Simulation summary

Zr2SiGeO8 [I-4m2] by B3LYP (remark: doubtful: it includes the strain energy of another functional's geometry) => ΔH_mix relative to ZrSiO4 (I41/amd) and ZrGeO4 (I41/amd) 6.481 meV per atom